Computed values

[detailed balance with unit sticking on rev-vdW-DF2] HCN adsorbed on Si-terminated IrSi(011) (axes b < a < c) (remark: this method missed its lab check on binding energies): log10(kd/s⁻¹) for desorption at 200 °C = 3.8, log10(kd/s⁻¹) for desorption at 300 °C = 6.1, log10(kd/s⁻¹) for desorption at 400 °C = 7.7
[ωB97X-D3(BJ)] gaseous TaMe, name: methyltantalum: stockholder (Hirshfeld) charge on Ta = 0.15 e, methyl ligand charge (Hirshfeld) = -0.15 e, Hirshfeld atomic spin population of tantalum = 1.95, Hirshfeld-partitioned spin population of the methyl fragment = 0.05
[DFT-r2SCAN] monoclinic hafnium(IV) oxide, P on the Hf site, spin-polarized, total moment 0 μB at charge state +1 and 1 μB at charge state 0, not the lowest-energy structure but a metastable one at charge state +1 (remark: one charge is never the lowest (negative U); the carrier changes its orbital on the way; one vibration describes it poorly; the host also self-traps holes; from an extrapolated curve; such barriers missed their lab check, and real ones can be far lower): Eb (Marcus), hole capture, q = 0 = 0.02 eV
[r²SCAN on HSE06 geometries] alpha-quartz silicon(IV) oxide, C on the Si site next to N on the O site, charge 0, spin 1/2, about C1 symmetry, nucleus: Si with 4 O at 1.61 to 1.64 Å, 3.62 Å from the atom with the most spin: Voronoi atomic spin population ρ = 0.002 electrons
[DFT-PBEsol] N atom at the [1-210]-axis symmetric tilt grain boundary on the (20-21) plane of hcp Ru, one segregated atom for every 0.72 nm² of boundary (remark: only its sign in r2SCAN was checked against measurements): Rice-Wang change in cleavage work per impurity atom (negative when embrittling), impurity at its minimum-energy site on either cleaved surface = -1.60 eV
[ωB97M-V//r²SCAN+rVV10] a-Si3N4 with 4.3 NH2/nm² and 4.3 NH/nm², reaction N-[C2H6ClSi]* + Hf(NMe2)4 → N-Hf(NMe2)3* + [C2H6ClSi]NMe2 (Hf(NMe2)4 = tetrakis(dimethylamido)hafnium) at a full inhibitor layer of dichlorodimethylsilane (bound by SiMe2Cl2 + H* → SiC2H6Cl* + HCl; 2.6 per nm²), less one molecule per cell,, 1.16 nm² surface unit cell (remark: not checked against measurements; its edge-sharing tetrahedra may be unusually reactive; one patch of a glass that a learned potential made; the slab has a lower form): E(adsorbed products) − E(separated reactants) = 1.27 eV, overall energy change of reaction from isolated reactants to isolated products = -0.26 eV
[r²SCAN on HSE06 geometries] θ-aluminum(III) oxide (C2/m, no. 12), Al monovacancy, charge +1, spin 1, on the Al site with 4 O at a mean 1.77 Å, about C1 symmetry, nucleus: O with 4 Al at 1.80 to 2.04 Å, 2.63 Å from the atom with the most spin (remark: the state is in doubt): e²qQ/h for ¹⁷O = -0.90 MHz, Voronoi atomic spin population ρ = 0.035 electrons
[rev-vdW-DF2] atomic I overlayer on Ni-terminated δ-Ni2Si(100), with axes b < a < c, 1.05 nm² surface supercell (remark: not checked against measurements; at best metastable in rev-vdW-DF2; a forced packing, past saturation): E_f per adsorbate at 8.6 nm⁻² (average, referenced to I2(g)) = -1.02 eV